When HfZnAl [Imma, #74] is calculated with DFT (r2SCAN) (remark: the magnetic order is undecided), the maximum local magnetic moment is 0.20 Bohr magnetons, the net magnetization is 0.00 T, the absolute value of the spin polarization at E<sub>F</sub> is 0.00 % and the magnetic energy difference ΔE = E<sub>other</sub> − E<sub>FM</sub> (lowest-energy other order) is -3 meV per magnetic atom.